DFT results

| compound | symmetry | method | electronic density of states near the Fermi level (within about 0.2 eV) [states/eV per atom] |
|---|---|---|---|
| Ti4Mo3 | C2/m, no. 12 | LDA | 1.336 |
| 1T-Ta2CS2 | - | LDA | 0.257 |